Pt<sub>2</sub>Ag<sub>5</sub>Au<sub>5</sub> (C2/m, no. 12)
functional: r²SCAN
states at the Fermi level: 0.25 per eV per atom

Ca2Pd2Ga (Immm)
functional: r²SCAN
formation energy: -0.78 eV per atom

MgV<sub>3</sub>O<sub>8</sub> (Cm, no. 8)
functional: r2SCAN+U
electron density of states mass: 3.6 m_e
effective density of conduction states at 300 K: 1.7e+20 per cm³
distance to the next conduction band of its spin: 0.47 eV
distance to the conduction bottom of the other spin: 0.19 eV
hole mass: 6.2 m_e
hole density of states mass: 9.1 m_e

Sc4ZnGa3 (R-3m)
functional: r²SCAN
mean Bader charge (Sc): 1.39 e
mean Bader charge (Zn): -1.09 e
mean Bader charge (Ga): -1.49 e

Nd3CoGaS7 (P63)
functional: HSE
remark: 4f levels left out
computed least direct gap: 2.04 eV

NbMnPd<sub>6</sub> (P4/mmm, no. 123)
functional: r²SCAN
nearest neighbours (Nb–Pd): 2.75 Å
nearest neighbours (Pd–Pd): 2.75 Å
nearest neighbours (Mn–Pd): 2.78 Å

CsAtF<sub>2</sub> (R-3m, no. 166)
functional: r²SCAN
electron mass (in the ab plane): 1.1 m_e
electron mass (along c): 0.66 m_e

HfPdSb (Pnma, no. 62)
functional: r²SCAN
mean Bader charge (Hf): 1.45 e
mean Bader charge (Pd): -0.82 e
mean Bader charge (Sb): -0.63 e

Y<sub>4</sub>ZnS<sub>2</sub> (Cmcm, no. 63)
functional: r²SCAN
permittivity at 633 nm (ε1): 0.34
permittivity at 633 nm (ε2): 10

CoNi<sub>5</sub>Zn<sub>4</sub> (P4/mmm, no. 123)
functional: r²SCAN
field gradient Vzz (Co): 3.95 ×10²¹ V/m²
field gradient's asymmetry (Co): 0.00
quadrupole coupling size (Co): 40.1 MHz
highest NQR line (Co): 8.59 MHz

Cs<sub>2</sub>LaUSe<sub>4</sub> (P2/m, no. 10)
functional: r2SCAN+rVV10
nearest neighbours (U–Se): 2.97 Å
nearest neighbours (La–Se): 3.02 Å
nearest neighbours (Cs–Se): 3.59 Å

Sr<sub>5</sub>Zn<sub>2</sub>In (I4/mcm, no. 140)
functional: r²SCAN
formation energy: -0.27 eV per atom

Zr<sub>6</sub>Rh<sub>5</sub>Cu (Immm, no. 71)
functional: r²SCAN
reflectance (450 nm): 34 %
reflectance (550 nm): 41 %
reflectance (633 nm): 59 %
reflectance (650 nm): 61 %

Zr<sub>5</sub>Si<sub>2</sub>As<sub>2</sub> (Cmce, no. 64)
functional: r²SCAN
field gradient Vzz (Si): 2.39 ×10²¹ V/m²
field gradient's asymmetry (Si): 0.25
field gradient Vzz (As): 3.78 ×10²¹ V/m²
field gradient's asymmetry (As): 0.65
quadrupole coupling size (As): 28.4 MHz
highest NQR line (As): 15.2 MHz

La<sub>4</sub>Cu<sub>3</sub>MoO<sub>12</sub> (P2<sub>1</sub>/m, no. 11)
functional: r2SCAN shifted to the HSE06 gap
refractive index at long wavelengths: 2.05
electronic permittivity: 4.19
refractive index at 589 nm: 2.13
birefringence at long wavelengths: 0.038
birefringence at 589 nm: 0.062
Abbe number: 15

WFe<sub>5</sub>Ir<sub>6</sub> (Immm, no. 71)
functional: r²SCAN
mean Bader basin volume (W): 12.5 Å³
mean Bader basin volume (Fe): 9.5 Å³
mean Bader basin volume (Ir): 17.1 Å³

Cu<sub>2</sub>AsO<sub>4</sub> (I4<sub>1</sub>/amd, no. 141)
functional: r2SCAN+U
magnetisation: 0.15 T
spin polarisation at Fermi level: -100 %

CeAl<sub>2</sub>Ge<sub>2</sub> (P-3m1, no. 164)
functional: r²SCAN
colour CIELAB (L*): 73
colour CIELAB (a*): 0.00
colour CIELAB (b*): -2
colour CIELAB (C*): 2

AgTlAt<sub>2</sub> (I4/mcm, no. 140)
functional: r2SCAN+rVV10 shifted to the HSE06 gap
refractive index at long wavelengths: 2.73
electronic permittivity: 7.48
refractive index at 589 nm: 3.10
birefringence at long wavelengths: 0.040
birefringence at 589 nm: 0.052
onset of direct absorption at 1 per μm: 1.98 eV

K<sub>3</sub>NaAu<sub>2</sub>As<sub>2</sub> (Pm, no. 6)
functional: r2SCAN+rVV10
electron mass (along b): 0.13 m_e
electron mass (at 16° from [10−1]): 0.67 m_e
electron mass (at 18° from [101]): 0.86 m_e

PuB<sub>2</sub>O<sub>6</sub> (C2, no. 5)
functional: r2SCAN+rVV10
electrons per atom (filled shells, O 2p): 4.6
band centre from the valence band top (filled shells, O 2p): -3.08 eV

Zr<sub>2</sub>NiAl<sub>3</sub> (P6<sub>3</sub>/mmc, no. 194)
functional: r²SCAN
interband ε2 (3 eV): 14
interband ε2 (5 eV): 9.8

ScHfPd<sub>2</sub> (P4/mmm, no. 123)
functional: r²SCAN
interband ε2 (0.5 eV): 48
interband ε2 (0.75 eV): 22
interband ε2 (1 eV): 14
interband ε2 (1.25 eV): 13
interband ε2 (1.5 eV): 9.0
interband ε2 (2 eV): 6.1

Rb2AgAmBr6 (C2/m)
functional: r2SCAN+rVV10
energy above hull: 42 meV/atom
cohesive energy: 3.27 eV/atom
density: 4.86 g/cm³
formation energy with spin-orbit coupling: -1.636 eV/atom

Sn<sub>4</sub>Bi<sub>2</sub>Sb (R-3m, no. 166)
functional: r2SCAN+rVV10
states at the Fermi level per eV per atom of its element (Sn 5s): 0.094
states at the Fermi level per eV per atom of its element (Sn 5p): 0.25
states at the Fermi level per eV per atom of its element (Bi 6s): 0.025
states at the Fermi level per eV per atom of its element (Bi 6p): 0.40
states at the Fermi level per eV per atom of its element (Sb 5s): 0.024
states at the Fermi level per eV per atom of its element (Sb 5p): 0.32

LaCuGe (P63/mmc)
functional: r²SCAN
volume: 22.0 Å³ per atom

TlH<sub>3</sub>As<sub>4</sub>O<sub>12</sub> (P1, no. 1)
functional: r²SCAN
shear modulus: 16.8 GPa
Young's modulus: 42.7 GPa
Poisson ratio: 0.27
density: 4.61 g/cm³
hydrostatic bulk modulus: 25.1 GPa
universal anisotropy index: 3.5

CaNiAl<sub>4</sub> (Cmcm, no. 63)
functional: r²SCAN
electrons per atom (filled shells, Ni 3d): 9.0
band centre from the Fermi level (filled shells, Ni 3d): -2.40 eV
electrons per atom (filled shells, Al 3p): 2.3
band centre from the Fermi level (filled shells, Al 3p): -3.15 eV

Bi<sub>2</sub>MgPdO<sub>6</sub> (P2<sub>1</sub>/c, no. 14)
functional: r²SCAN
formation energy: -1.39 eV per atom

Ag<sub>7</sub>Zn<sub>4</sub>Al (C2/m, no. 12)
functional: r²SCAN
permittivity at 633 nm (ε1): -13
permittivity at 633 nm (ε2): 9.9

ScCuAu (I4mm, no. 107)
functional: r²SCAN
bulk modulus: 123 GPa

LaNi<sub>3</sub>PtB (P6/mmm, no. 191)
functional: r²SCAN
field gradient Vzz (Ni): 3.61 ×10²¹ V/m²
field gradient's asymmetry (Ni): 0.44
quadrupole coupling size (Ni): 14.1 MHz
highest NQR line (Ni): 7.30 MHz
field gradient Vzz (B): -0.38 ×10²¹ V/m²
field gradient's asymmetry (B): 0.00